vdW-DF-cx run on Al8Ni [I4/mmm, #139], neutral nickel-on-aluminum antisite (Ni_Al) (next to 11 Al and 1 Ni), supercell of 27 atoms, under nickel-rich conditions (remark: doubtful: it includes the strain energy of another functional's geometry) finished: formation energy = -1.0 eV
r2SCAN run on RbBS3 [P21/c], (001) surface, 11.2 Å film finished: electron affinity = 2.6 eV
LDA run on TbTl3 [Pm-3m] (remark: not the ground state) finished: net magnetic moment = 1.4 μB per atom
r2SCAN run on IrTi4Zr (100) [C2/m, #12], thickness t = 12.1 Å finished: mean distance to the nearest neighbour = 2.530 Å, distance between the film's outermost nuclei = 10.97 Å, shortest distance between two atoms = 2.113 Å
HSE06 run on GaZnIr2 [Fm-3m, #225], neutral iridium-on-zinc antisite (Ir_Zn), 32-site supercell finished: density of states within about 0.4 eV of the Fermi level = 0.207 states/eV per atom
PBEsol run on NbPd4 [I4/m], (100) surface, 15.6 Å film finished: surface energy = 2.3 J/m²
LDA run on SnZn8Cu4 [C2/m, #12], mercury at the zinc position (Hg_Zn) (14-fold site), 1/16 substitution finished: density of states within about 0.4 eV of the Fermi level = 0.287 states/eV per atom
r2SCAN run on Al6Cu6Ti [C2/m, #12], germanium at the aluminum position (Ge_Al) (site 2 of 3), 1/12 substitution finished: density of states within about 0.4 eV of the Fermi level = 0.296 states/eV per atom